{"formula": "V_O–2H complex near the interface of a-SiO₂ on a-InGaZnO₄", "case": "6.3 Å into the amorphous InGaZnO4 from interface 2", "xc": "HSE", "remark": "one site in one model; shallow levels aren't counted; the passivant doesn't stay bonded at the defect; includes a wider rearrangement of the stack; its depth differs with its charge", "stable charge across the gap of amorphous InGaZnO4 [e]": 4}
{"formula": "Ge_Ga point defect close to the interface of amorphous Al₂O₃ on amorphous InGaZnO₄", "case": "0.2 Å into the amorphous InGaZnO4 from interface 2, at a site bonded to 5 O", "xc": "TASK", "remark": "one site in one model; shallow levels aren't counted", "stable charge across the gap of amorphous InGaZnO4 [e]": 1}
{"formula": "Sn_Ga point defect close to the interface of amorphous HfO₂ on amorphous InGaZnO₄", "case": "6.2 Å into the amorphous InGaZnO4 from interface 1, at a site bonded to 4 O", "xc": "HISS", "remark": "one site in one model; shallow levels aren't counted", "stable charge across the gap of amorphous InGaZnO4 [e]": 1}